{"formula": "WB4", "sg": "Immm", "case": "+2.25% shear strain between [100] and [010]", "xc": "HSE06", "mean density of states in a window of roughly ±0.2 eV centred on E_F [states/eV per atom]": 0.063, "E(ε) − E(0) [meV/atom]": 4.114, "shear component of the stress tensor [GPa]": 6.993}
{"formula": "Sr5PbS6", "sg": "#162", "xc": "WC", "hole effective mass (harmonic mean over directions) [m₀]": 0.619}
{"formula": "SrAu2GeS2Se2", "sg": "P21212", "xc": "LDA", "remark": "doubtful: it includes the strain energy of another functional's geometry", "formation energy from the elements [eV/atom]": -0.65}
{"formula": "InSb2Se4", "sg": "C2/m", "case": "C2/m order with 40% unlike pairs", "xc": "rev-vdW-DF2", "cell parameter a [angstrom]": 7.114, "lattice parameter b [angstrom]": 4.122, "cell length c [angstrom]": 12.85, "mass per unit volume [g/cm³]": 6.051, "average nearest-neighbor distance ⟨d_NN⟩ [angstrom]": 2.865}
{"formula": "C2H10BN", "sg": "#14", "case": "at 1.5 gigapascals", "xc": "HSE06+D3", "cell volume per atom [Å³/atom]": 7.2}
{"formula": "Ti2SSe3", "sg": "#6", "xc": "rev-vdW-DF2", "cell volume per atom [Å³/atom]": 20.8}
{"formula": "Ni4Sn3In", "sg": "#8", "xc": "WC", "mean density of states in a window of roughly ±0.2 eV centred on E_F [states/eV per atom]": 0.492}
{"formula": "PdNi2AuIn2", "sg": "#65", "xc": "PET-OMat-S (machine-learned potential)", "bulk modulus K [GPa]": 105}
{"formula": "Li2HCl", "sg": "#166", "case": "+3% biaxial strain parallel to (0001)", "xc": "PBEsol", "electron band mass [m₀]": 0.47}
{"formula": "WSbBi", "sg": "#139", "xc": "SG4", "mean density of states in a window of roughly ±0.2 eV centred on E_F [states/eV per atom]": 0.468}
{"formula": "Co2NiSi2", "sg": "P3m1", "xc": "MACE-MPA-0 (machine-learned potential)", "C11 [GPa]": 157.0, "C12 [GPa]": 158.4, "C13 [GPa]": 127.7, "C33 [GPa]": 194.4, "C44 [GPa]": 67.88}
{"formula": "HfCoSi", "sg": "R-3m", "xc": "HSE06", "formation energy from the elements [eV/atom]": -0.20}
{"formula": "Cs3AuGe4", "sg": "Pmmn", "case": "-1.2% biaxial strain in the (001) plane", "xc": "PBEsol", "hole effective mass (harmonic mean over directions) [m₀]": 0.395, "E(ε) − E(0) [meV/atom]": 1.463, "mean biaxial stress (tension positive) [GPa]": -0.460}
{"formula": "Ga5Al2P3Sb4", "sg": "#160", "xc": "SevenNet-0 (machine-learned potential)", "bulk modulus K [GPa]": 47}
{"formula": "Nb6Re7", "sg": "R-3m", "xc": "PET-OMat-S (machine-learned potential)", "cell volume per atom [Å³/atom]": 17.0}
{"formula": "Ta2NbW2Mo4", "sg": "#12", "xc": "PET-OMAD-S (machine-learned potential)", "bulk modulus K [GPa]": 237}
{"formula": "Sn3GePb10", "sg": "#160", "xc": "PBEsol", "formation energy from the elements [eV/atom]": 0.26}
{"formula": "LaAg2Pb2", "sg": "#139", "xc": "PET-MAD-S 1.6 (machine-learned potential)", "remark": "without LO-TO splitting", "highest-frequency Γ mode without LO–TO splitting [cm^-1]": 134}
{"formula": "MnFePd3Ni3", "sg": "#12", "xc": "LDA", "mean density of states in a window of roughly ±0.2 eV centred on E_F [states/eV per atom]": 0.841, "spin polarization P close to the Fermi level [%]": -34.11, "maximum local spin moment [μ_B]": 3.377}
{"formula": "MnLi3Zn4", "sg": "P4/mmm", "case": "on the lattice of MnAg3Zn4", "xc": "PBEsol+DMFT", "maximum long-time d-shell magnetic moment in the paramagnetic phase [μ_B]": 2.860, "largest instantaneous d-shell magnetic moment [μ_B]": 3.143}
{"formula": "SnGe3", "sg": "R3m", "xc": "r2SCAN", "cell volume per atom [Å³/atom]": 25.8}
{"formula": "InGa2Sb3As6", "sg": "#156", "xc": "AM05", "mean density of states in a window of roughly ±0.4 eV centred on E_F [states/eV per atom]": 0.316}
{"formula": "Cu5Al3", "sg": "#156", "xc": "r2SCAN", "C44 [GPa]": 49.37, "Hill-averaged Poisson ratio": 0.339, "polycrystalline longitudinal elastic wave velocity v_l [km/s]": 5.441, "v_t (polycrystal) [km/s]": 2.686, "Debye temperature from elastic constants [K]": 382.3}
{"formula": "RuAg3Cu4", "sg": "#10", "xc": "SevenNet-0 (machine-learned potential)", "remark": "without LO-TO splitting", "highest-frequency Γ mode without LO–TO splitting [cm^-1]": 251}